We ran r2SCAN+rVV10 on a substitutional Cd impurity at the Ga site (site 3 of 3) in ordered Ga0.75Al0.25As0.5P0.5 (P1) (on 1 of 12 sublattice sites) (remark: doubtful: it includes the strain energy of another functional's geometry) and found that its substitution energy E_sub is 1.56 eV.
When a neutral Se vacancy in a sheet of PdSeO3 (20-atom cell) is calculated with PBE (remark: doubtful), the CBM depth below vacuum is 5.27 eV.
When a substitutional Bi impurity at the Mg site in MgIn2HfO6 (P-3m1) (on 1 of 4 sublattice sites) is calculated with optB88-vdW (remark: doubtful: it includes the strain energy of another functional's geometry), the substitution energy E_sub is 2.88 eV.
We ran LDA on NbAs2 (C2/m) (remark: doubtful: it includes the strain energy of another functional's geometry) and found that its formation enthalpy is -0.58 eV atom⁻¹.
When a (11-20)-oriented ReRu surface (R-3m) (d_slab = 9.5 Å) is calculated with PBEsol+SOC, the N(E) within ~0.2 eV of EF is 1.009 states/eV per atom.
We ran PET-OMat-S (machine-learned potential) on a neutral La vacancy in LaMn2Ge2 (I4/mmm) (25-atom cell, from the pure elements) and found that its energy of formation is 3.77 eV.
We ran PBEsol on NbSbF (R3m) and found that its average volume per atom is 19.9 A^3/atom.
When SnPtS2Se2 (P2/m) is calculated with HSE06@PBE, the calculated bandgap is 1.26 eV.
When a substitutional B impurity at the C site (site 2 of 4) in NbSi3C4 (P3m1) (on 1 of 16 sublattice sites) is calculated with r2SCAN, the substitution energy E_sub is 0.92 eV.
We ran r2SCAN on a (010)-oriented ordered Cd0.5Zn0.5Te surface (Cm) (d_slab = 8.8 Å) and found that its calculated minimum direct energy gap is 2.043 eV.
We ran PBE on MgCdZn2Te4 (P-4m2) and found that its unit-cell edge length a is 4.493 angstrom and its c-axis lattice parameter is 12.82 angstrom.
When a (10-10)-oriented GeS2 surface (P3_221) (d_slab = 11.5 Å) is calculated with MACE-MPA-0+D3(BJ) (machine-learned potential), the surface energy γ is 0.21 J/m2.